According to r2SCAN, for its lowest face, MgMn2O4 (I41/amd) has a surface energy of 0.92 J/m2 and an ionisation potential (IP) of the facet of 4.85 eV.

At the DFT (r2SCAN) level, the cubic silver phosphate(100) surface (P-43n) shows a surface energy of 0.52 J/m2.

According to DFT (r2SCAN), the orthorhombic RhPt2(012) surface (Immm) has a workfunction of 5.26 eV.

At the DFT (r2SCAN) level, the monoclinic Ga24TiSi5O48(10-1) surface (P2/m) shows a surface energy of 0.91 J/m2.

At the the study of adsorption in HSE06 (starting from r2SCAN's structures) level, the MAX-phase Ta2GaC(10-10) surface shows a HSE06 ΔE_ads(O) of -1.298 eV.

According to DFT (r2SCAN), the monoclinic Ni7Si3(510) surface (C2/m) (NSP calculation) has a surface energy of 1.86 J/m2.

At the DFT (r2SCAN) level, Rh16NbW7O48 (Fmmm) shows a formation energy from the elements of -1.56 eV/atom.

According to r2SCAN+U, triclinic MgVO3 (P-1) has a surface oxygen vacancy formation energy of 3.75 eV.

At the DFT (r2SCAN) level, orthorhombic TiRuO4 (Cmmm) shows a shear modulus of elasticity of 110 GPa and a Young's modulus of 288 GPa.

According to r2SCAN+rVV10, the monoclinic K2Ga4O7(001) surface (P2_1/c) has a semilocal ionisation potential IP = E_vac − E_V of 6.09 eV and a semilocal electron affinity χ = E_vac − E_C of 2.86 eV.

At the DFT (r2SCAN) level, chromium aluminum carbide MAX phase (NSP calculation) shows a formation energy from the elements of -0.07 eV/atom.

According to r2SCAN+rVV10, 1T-chromium ditelluride (P-3m1) has a formation energy from the elements of -0.36 eV/atom.